Relaxed structures from a DFT study of the reaction O-Sb(OEt)2* → O-Sb(OH)(OEt)* + CH2=CH2 (alkene elimination; following O-H* + Sb(OEt)3 → O-Sb(OEt)2* + EtOH; the grafted Sb is bonded to one O of the surface) on α-cristobalite SiO2(101) with 4.9 single silanols per nm²

They can include metastable forms and reference structures, such as a clean host or a free molecule. Learned potentials proposed many of the starting structures, and made any amorphous part.

A slab (C2H21O66SbSi32), relaxed in r2SCAN+rVV10 with the first 40 atoms held:
122
Lattice="12.8567 0 0 -2.0524 12.6918 0 0 0 25" pbc="T T F"
H 7.08 2.814 6
H 3.353 5.987 6
H -0.375 9.16 6
H 8.755 12.333 6
H 1.73 0.184 6.474
H 10.859 3.357 6.474
H 7.132 6.53 6.474
H 3.405 9.703 6.474
O 5.86 1.102 7.332
O 2.133 4.275 7.332
O 11.262 7.448 7.332
O 7.535 10.621 7.332
Si 6.589 2.542 7.355
Si 2.862 5.715 7.355
Si -0.866 8.888 7.355
Si 8.264 12.061 7.355
Si 2.254 0.295 7.843
O 9.267 0.518 7.774
Si 11.383 3.467 7.843
O 5.539 3.691 7.774
Si 7.656 6.64 7.843
O 1.812 6.864 7.774
Si 3.929 9.813 7.843
O 10.941 10.037 7.774
O 0 2.816 7.898
O 9.129 5.989 7.898
O 5.402 9.162 7.898
O 1.675 12.335 7.898
Si 5.232 0.017 8.345
O 2.383 1.84 8.29
Si 1.505 3.19 8.345
O 11.512 5.013 8.29
Si 10.634 6.363 8.345
O 7.785 8.186 8.29
Si 6.907 9.536 8.345
O 4.058 11.358 8.29
O 7.806 2.577 8.414
O 4.078 5.75 8.414
O 0.351 8.923 8.414
O 9.481 12.096 8.414
Si 10.775 11.238 8.848
Si 9.109 1.72 8.852
O 10.408 2.678 8.864
Si 5.378 4.892 8.855
O 6.681 5.848 8.863
Si 1.65 8.065 8.853
O 2.953 9.02 8.864
O -0.773 12.187 8.866
O 5.235 0.64 9.838
O 1.528 3.836 9.819
O 10.666 7.007 9.821
O 6.935 10.173 9.826
O 10.524 10.666 10.336
O 8.944 1.147 10.355
O 5.195 4.325 10.357
O 1.46 7.488 10.351
O 0.139 2.12 11.237
O 9.225 5.317 11.216
O 5.488 8.496 11.235
Si 4.594 0.399 11.301
Si 0.88 3.563 11.264
Si 9.999 6.739 11.259
Si 6.277 9.91 11.269
O 1.77 11.667 11.285
O -0.171 4.742 11.608
O 8.966 7.93 11.603
O 5.26 11.113 11.622
O 3.59 1.605 11.672
Si 9.436 1.355 11.885
Si 5.679 4.522 11.892
Si 1.936 7.675 11.889
Si 11.06 10.826 11.853
O -0.33 10.173 11.967
O 10.908 0.751 12.143
O 7.155 3.915 12.124
O 3.416 7.077 12.12
O 9.535 2.917 12.276
O 5.797 6.088 12.281
O 2.041 9.232 12.303
O -1.651 12.379 12.276
O 5.787 0.42 12.403
Si 12.466 1.091 12.381
O 2.046 3.618 12.377
Si 8.7 4.294 12.366
O 11.158 6.754 12.387
Si 4.957 7.462 12.372
O 7.437 9.926 12.397
Si 1.179 10.601 12.361
Si -0.385 5.878 12.744
Si 5.061 12.26 12.744
O 8.383 0.562 12.826
Si 3.353 2.755 12.798
O 4.643 3.736 12.849
O 0.896 6.863 12.828
Si 8.753 9.052 12.751
O 10.033 10.038 12.829
O -0.147 1.779 13.839
O 8.922 5.001 13.82
O 5.166 8.165 13.832
O 1.245 11.263 13.817
H 0.774 1.795 14.146
O 2.957 2.137 14.232
H 9.824 4.952 14.167
O -0.744 5.174 14.169
H 6.058 8.092 14.197
O 8.415 8.332 14.172
O 4.79 11.572 14.204
H 8.749 7.437 14.301
H 5.13 10.677 14.322
H -0.344 4.317 14.352
H 3.551 1.512 14.712
H -0.463 12.555 14.979
H 5.444 0.521 15.356
H 10.869 10.647 15.43
O 4.512 0.396 15.571
Sb 2.038 11.148 15.601
H 10.051 12.191 15.714
C -0.682 12.257 16.009
C 10.849 11.533 16.066
O 0.354 11.396 16.507
H 1.356 0.468 16.63
H 10.623 11.223 17.087

A slab (C2H21O66SbSi32), relaxed in r2SCAN+rVV10 with the first 40 atoms held:
122
Lattice="12.8567 0 0 -2.0524 12.6918 0 0 0 25" pbc="T T F"
H 7.08 2.814 6
H 3.353 5.987 6
H -0.375 9.16 6
H 8.755 12.333 6
H 1.73 0.184 6.474
H 10.859 3.357 6.474
H 7.132 6.53 6.474
H 3.405 9.703 6.474
O 5.86 1.102 7.332
O 2.133 4.275 7.332
O 11.262 7.448 7.332
O 7.535 10.621 7.332
Si 6.589 2.542 7.355
Si 2.862 5.715 7.355
Si -0.866 8.888 7.355
Si 8.264 12.061 7.355
Si 2.254 0.295 7.843
O 9.267 0.518 7.774
Si 11.383 3.467 7.843
O 5.539 3.691 7.774
Si 7.656 6.64 7.843
O 1.812 6.864 7.774
Si 3.929 9.813 7.843
O 10.941 10.037 7.774
O 0 2.816 7.898
O 9.129 5.989 7.898
O 5.402 9.162 7.898
O 1.675 12.335 7.898
Si 5.232 0.017 8.345
O 2.383 1.84 8.29
Si 1.505 3.19 8.345
O 11.512 5.013 8.29
Si 10.634 6.363 8.345
O 7.785 8.186 8.29
Si 6.907 9.536 8.345
O 4.058 11.358 8.29
O 7.806 2.577 8.414
O 4.078 5.75 8.414
O 0.351 8.923 8.414
O 9.481 12.096 8.414
Si 10.775 11.237 8.849
Si 9.109 1.721 8.851
O 10.408 2.678 8.864
Si 5.378 4.892 8.855
O 6.681 5.848 8.863
Si 1.65 8.065 8.854
O 2.953 9.02 8.864
O -0.774 12.187 8.866
O 5.236 0.638 9.838
O 1.529 3.837 9.818
O 10.666 7.008 9.821
O 6.934 10.174 9.826
O 10.522 10.663 10.335
O 8.944 1.148 10.354
O 5.195 4.325 10.357
O 1.462 7.492 10.354
O 0.133 2.128 11.237
O 9.218 5.326 11.218
O 5.485 8.502 11.236
Si 4.592 0.402 11.301
Si 0.878 3.568 11.264
Si 9.997 6.745 11.259
Si 6.275 9.915 11.268
O 1.765 11.673 11.293
O -0.17 4.751 11.604
O 8.969 7.941 11.601
O 5.259 11.121 11.618
O 3.59 1.613 11.662
Si 9.435 1.359 11.884
Si 5.676 4.526 11.893
Si 1.934 7.682 11.892
Si 11.057 10.829 11.852
O -0.334 10.174 11.967
O 10.906 0.755 12.144
O 7.153 3.919 12.128
O 3.414 7.084 12.126
O 9.534 2.923 12.271
O 5.794 6.091 12.278
O 2.038 9.239 12.307
O -1.65 12.385 12.263
O 5.783 0.425 12.404
Si 12.465 1.094 12.379
O 2.042 3.62 12.379
Si 8.698 4.299 12.367
O 11.155 6.758 12.388
Si 4.957 7.467 12.374
O 7.434 9.933 12.397
Si 1.172 10.606 12.367
Si -0.386 5.884 12.744
Si 5.06 12.267 12.741
O 8.381 0.57 12.825
Si 3.351 2.758 12.794
O 4.639 3.74 12.849
O 0.893 6.87 12.83
Si 8.751 9.061 12.751
O 10.029 10.049 12.834
O -0.142 1.774 13.84
O 8.922 5.001 13.823
O 5.171 8.168 13.835
O 1.23 11.266 13.825
H 0.78 1.787 14.145
O 2.958 2.126 14.224
H 9.825 4.952 14.167
O -0.743 5.176 14.167
H 6.066 8.098 14.193
O 8.406 8.335 14.168
O 4.791 11.576 14.201
H 8.749 7.444 14.301
H 5.137 10.684 14.32
H -0.338 4.322 14.351
H 3.558 1.5 14.696
H -0.579 12.441 15.049
H 5.452 0.524 15.338
O 4.522 0.398 15.561
Sb 2.058 11.146 15.594
C -0.685 12.204 16.113
H -1.598 11.612 16.222
O 0.397 11.368 16.547
H 0.417 1.355 16.666
H 2.183 1.384 16.813
C 1.294 0.769 16.951
H 1.208 0.516 18.008

A slab (C2H21O66SbSi32), relaxed in r2SCAN+rVV10 with the first 40 atoms held:
122
Lattice="12.8567 0 0 -2.0524 12.6918 0 0 0 25" pbc="T T F"
H 7.08 2.814 6
H 3.353 5.987 6
H -0.375 9.16 6
H 8.755 12.333 6
H 1.73 0.184 6.474
H 10.859 3.357 6.474
H 7.132 6.53 6.474
H 3.405 9.703 6.474
O 5.86 1.102 7.332
O 2.133 4.275 7.332
O 11.262 7.448 7.332
O 7.535 10.621 7.332
Si 6.589 2.542 7.355
Si 2.862 5.715 7.355
Si -0.866 8.888 7.355
Si 8.264 12.061 7.355
Si 2.254 0.295 7.843
O 9.267 0.518 7.774
Si 11.383 3.467 7.843
O 5.539 3.691 7.774
Si 7.656 6.64 7.843
O 1.812 6.864 7.774
Si 3.929 9.813 7.843
O 10.941 10.037 7.774
O 0 2.816 7.898
O 9.129 5.989 7.898
O 5.402 9.162 7.898
O 1.675 12.335 7.898
Si 5.232 0.017 8.345
O 2.383 1.84 8.29
Si 1.505 3.19 8.345
O 11.512 5.013 8.29
Si 10.634 6.363 8.345
O 7.785 8.186 8.29
Si 6.907 9.536 8.345
O 4.058 11.358 8.29
O 7.806 2.577 8.414
O 4.078 5.75 8.414
O 0.351 8.923 8.414
O 9.481 12.096 8.414
Si 10.775 11.237 8.849
Si 9.108 1.72 8.851
O 10.408 2.678 8.863
Si 5.378 4.892 8.854
O 6.68 5.848 8.863
Si 1.65 8.065 8.853
O 2.953 9.021 8.864
O -0.774 12.187 8.866
O 5.235 0.639 9.838
O 1.529 3.837 9.819
O 10.666 7.009 9.821
O 6.934 10.174 9.826
O 10.523 10.662 10.335
O 8.943 1.146 10.353
O 5.197 4.321 10.356
O 1.463 7.487 10.351
O 0.137 2.126 11.239
O 9.221 5.326 11.218
O 5.486 8.504 11.24
Si 4.594 0.402 11.302
Si 0.881 3.567 11.266
Si 10 6.745 11.259
Si 6.277 9.917 11.27
O 1.768 11.672 11.291
O -0.167 4.749 11.609
O 8.972 7.941 11.603
O 5.264 11.123 11.623
O 3.591 1.61 11.67
Si 9.438 1.358 11.881
Si 5.682 4.524 11.889
Si 1.94 7.678 11.888
Si 11.062 10.828 11.851
O -0.33 10.171 11.964
O 10.908 0.749 12.136
O 7.158 3.915 12.124
O 3.419 7.078 12.123
O 9.542 2.922 12.265
O 5.802 6.09 12.271
O 2.045 9.236 12.297
O -1.646 12.383 12.262
O 5.786 0.425 12.405
Si 12.465 1.091 12.377
O 2.046 3.619 12.38
Si 8.703 4.296 12.364
O 11.159 6.759 12.387
Si 4.961 7.463 12.374
O 7.438 9.934 12.397
Si 1.178 10.601 12.362
Si -0.383 5.885 12.745
Si 5.063 12.27 12.745
O 8.384 0.573 12.826
Si 3.356 2.76 12.798
O 4.645 3.742 12.848
O 0.897 6.87 12.829
Si 8.755 9.062 12.752
O 10.035 10.049 12.835
O -0.154 1.769 13.84
O 8.926 4.995 13.822
O 5.173 8.156 13.837
O 1.239 11.253 13.823
H 0.767 1.793 14.145
O 2.967 2.14 14.234
H 9.83 4.948 14.166
O -0.744 5.184 14.17
H 6.069 8.087 14.195
O 8.41 8.34 14.171
O 4.793 11.584 14.206
H 8.76 7.453 14.31
H 5.161 10.703 14.339
H -0.331 4.336 14.367
H 3.563 1.514 14.711
H 1.691 0.14 15.25
H 5.437 0.519 15.384
H -1.348 11.377 15.383
O 4.501 0.385 15.578
Sb 2.054 11.13 15.595
C -0.725 12.076 15.952
O 0.375 11.351 16.521
H 12.527 0.55 16.648
C 0.534 0.028 17.064
H 1.149 0.747 17.608
H -1.872 11.966 17.768

A slab (C2H21O66SbSi32), relaxed in r2SCAN+rVV10 with the first 40 atoms held:
122
Lattice="12.8567 0 0 -2.0524 12.6918 0 0 0 25" pbc="T T F"
H 7.08 2.814 6
H 3.353 5.987 6
H -0.375 9.16 6
H 8.755 12.333 6
H 1.73 0.184 6.474
H 10.859 3.357 6.474
H 7.132 6.53 6.474
H 3.405 9.703 6.474
O 5.86 1.102 7.332
O 2.133 4.275 7.332
O 11.262 7.448 7.332
O 7.535 10.621 7.332
Si 6.589 2.542 7.355
Si 2.862 5.715 7.355
Si -0.866 8.888 7.355
Si 8.264 12.061 7.355
Si 2.254 0.294 7.843
O 9.266 0.518 7.774
Si 11.383 3.467 7.843
O 5.539 3.691 7.774
Si 7.656 6.64 7.843
O 1.812 6.864 7.774
Si 3.929 9.813 7.843
O 10.942 10.037 7.774
O 0 2.816 7.898
O 9.129 5.989 7.898
O 5.402 9.162 7.898
O 1.675 12.335 7.898
Si 5.232 0.017 8.345
O 2.383 1.84 8.29
Si 1.505 3.19 8.345
O 11.512 5.013 8.29
Si 10.634 6.363 8.345
O 7.785 8.186 8.29
Si 6.907 9.536 8.345
O 4.058 11.358 8.29
O 7.806 2.577 8.414
O 4.078 5.75 8.414
O 0.351 8.923 8.414
O 9.48 12.096 8.414
Si 5.381 4.896 8.846
Si 10.775 11.238 8.844
Si 9.103 1.717 8.852
O 10.408 2.671 8.864
O 6.681 5.851 8.864
Si 1.648 8.065 8.852
O 2.953 9.018 8.865
O -0.774 12.189 8.867
O 5.27 0.65 9.828
O 1.548 3.783 9.849
O 10.658 7.005 9.826
O 6.935 10.179 9.825
O 8.894 1.128 10.34
O 5.205 4.331 10.346
O 10.54 10.652 10.328
O 1.442 7.496 10.35
Si 4.646 0.384 11.286
O 0.115 2.132 11.317
Si 0.922 3.531 11.313
O 9.321 5.292 11.278
Si 10.05 6.736 11.295
O 5.518 8.51 11.259
Si 6.324 9.915 11.29
O 1.834 11.645 11.256
O 3.622 1.581 11.646
O -0.08 4.748 11.656
O 9.007 7.906 11.675
O 5.306 11.103 11.685
Si 11.104 10.813 11.831
Si 9.442 1.301 11.855
Si 5.746 4.53 11.858
Si 1.98 7.663 11.868
O -0.278 10.161 11.924
O 10.906 0.637 11.997
O 7.21 3.889 12.048
O 3.456 7.032 12.013
O 9.59 2.859 12.246
O 5.848 6.085 12.279
O 2.101 9.221 12.298
Si 1.228 10.581 12.318
O -1.606 12.365 12.259
O 5.817 0.424 12.399
Si 12.428 1.029 12.373
O 2.087 3.532 12.445
Si 8.753 4.236 12.373
O 11.248 6.772 12.381
Si 4.981 7.443 12.355
O 7.503 9.905 12.391
Si 3.453 2.737 12.768
O 4.711 3.741 12.814
Si -0.315 5.893 12.775
Si 8.824 9.061 12.803
O 10.113 10.036 12.837
Si 5.079 12.253 12.801
O 8.415 0.544 12.85
O 0.971 6.874 12.856
O 1.308 11.282 13.765
O 12.573 1.657 13.864
O 8.864 4.854 13.867
O 5.186 8.043 13.854
H 4.969 8.968 14.017
H 9.747 5.049 14.203
O -0.666 5.208 14.209
O 4.807 11.545 14.236
O 3.308 2.074 14.254
O 8.678 8.455 14.294
H -0.303 4.333 14.38
H 0.106 1.078 14.537
H 4.029 1.482 14.539
H 7.893 7.929 14.472
H 4.056 11.911 14.737
H 2.126 1.029 14.975
O 1.694 0.288 15.46
O 4.601 0.004 15.638
Sb 0.923 11.528 15.635
H 6.011 2.256 15.756
H 7.036 0.898 16.253
C 6.203 1.535 16.554
C 4.97 0.71 16.843
H 4.139 1.354 17.153
H 6.498 2.09 17.446
H 3.114 12.683 17.646

A slab (C2H21O66SbSi32), relaxed in r2SCAN+rVV10 with the first 40 atoms held:
122
Lattice="12.8567 0 0 -2.0524 12.6918 0 0 0 25" pbc="T T F"
H 7.08 2.814 6
H 3.353 5.987 6
H -0.375 9.16 6
H 8.755 12.333 6
H 1.73 0.184 6.474
H 10.859 3.357 6.474
H 7.132 6.53 6.474
H 3.405 9.703 6.474
O 5.86 1.102 7.332
O 2.133 4.275 7.332
O 11.262 7.448 7.332
O 7.535 10.621 7.332
Si 6.589 2.542 7.355
Si 2.862 5.715 7.355
Si -0.866 8.888 7.355
Si 8.264 12.061 7.355
Si 2.254 0.295 7.843
O 9.267 0.518 7.774
Si 11.383 3.467 7.843
O 5.539 3.691 7.774
Si 7.656 6.64 7.843
O 1.812 6.864 7.774
Si 3.929 9.813 7.843
O 10.941 10.037 7.774
O 0 2.816 7.898
O 9.129 5.989 7.898
O 5.402 9.162 7.898
O 1.675 12.335 7.898
Si 5.232 0.017 8.345
O 2.383 1.84 8.29
Si 1.505 3.19 8.345
O 11.512 5.013 8.29
Si 10.634 6.363 8.345
O 7.785 8.186 8.29
Si 6.907 9.536 8.345
O 4.058 11.358 8.29
O 7.806 2.577 8.414
O 4.078 5.75 8.414
O 0.351 8.923 8.414
O 9.481 12.096 8.414
Si 5.38 4.895 8.848
Si 9.105 1.719 8.852
O 10.408 2.673 8.865
O 6.682 5.849 8.863
Si 1.65 8.064 8.855
O 2.953 9.019 8.863
Si 10.776 11.238 8.85
O -0.775 12.19 8.865
O 5.225 0.645 9.839
O 1.536 3.813 9.83
O 10.668 7.004 9.824
O 6.952 10.181 9.819
O 8.9 1.149 10.349
O 5.205 4.326 10.349
O 10.541 10.667 10.342
O 1.464 7.483 10.352
O 9.269 5.291 11.228
O 5.489 8.506 11.206
Si 4.61 0.371 11.31
O 0.124 2.11 11.255
Si 0.887 3.539 11.276
Si 10.021 6.726 11.269
Si 6.283 9.919 11.256
O 1.772 11.649 11.262
O -0.151 4.727 11.619
O 8.977 7.904 11.623
O 5.267 11.118 11.598
O 3.594 1.57 11.719
Si 9.407 1.323 11.877
Si 5.714 4.55 11.869
Si 1.95 7.666 11.887
Si 11.069 10.816 11.863
O -0.318 10.176 11.995
O 10.883 0.697 12.056
O 7.177 3.92 12.108
O 3.435 7.069 12.107
O 9.542 2.881 12.285
O 5.836 6.113 12.253
Si 4.974 7.475 12.349
O 2.049 9.22 12.306
O -1.658 12.371 12.3
O 5.794 0.391 12.409
Si 12.42 1.062 12.363
O 2.056 3.574 12.393
Si 8.727 4.27 12.37
O 11.189 6.751 12.389
O 7.442 9.914 12.384
Si 1.201 10.599 12.368
O 8.377 0.537 12.839
Si 3.408 2.772 12.778
O 4.657 3.791 12.828
Si -0.362 5.867 12.753
O 0.925 6.842 12.834
Si 8.754 9.044 12.753
O 10.039 10.022 12.829
Si 5.058 12.22 12.772
O -0.271 1.756 13.834
O 8.934 4.97 13.829
O 5.179 8.178 13.809
O 1.326 11.291 13.802
H 9.83 4.92 14.19
O -0.711 5.15 14.175
H 6.076 8.129 14.168
O 8.397 8.345 14.18
H 5.048 10.533 14.224
O 4.816 11.468 14.19
O 3.203 2.138 14.273
H -0.384 4.252 14.299
H 0.488 1.471 14.354
H 8.769 7.474 14.353
H -0.83 12.045 14.9
H 3.477 2.692 15.01
H 3.858 0.62 15.232
H 10.362 10.319 15.594
Sb 1.874 10.913 15.662
H 9.778 11.953 15.944
O 4.176 0.113 15.996
C -0.937 11.758 15.956
C 10.534 11.207 16.203
O 0.029 10.761 16.285
H -0.759 12.653 16.568
H 10.41 10.937 17.253
